{"compound": "a single W adatom on W(110) with Ta in a quarter of its top layer", "method": "transition-state theory on RPBE with r2SCAN+rVV10's prefactor", "remark": "not checked against measurements; the added element's arrangement is assumed", "hopping rate per path in the easiest direction at 25 °C [s⁻¹]": 2.7e-14, "hopping rate per path in the easiest direction at 100 °C [s⁻¹]": 4.3e-09, "hopping rate per path in the easiest direction at 250 °C [s⁻¹]": 0.0037, "hopping rate per path in the easiest direction at 400 °C [s⁻¹]": 7.2}
{"compound": "cubic Ir", "space_group": "Fm3̄m, No. 225", "system": "carbon atoms inserted at random interstitial positions, 12.0 defects per 100 lattice sites", "method": "DFT-PBEsol", "density of states at the Fermi level [states/(eV atom)]": 1.0}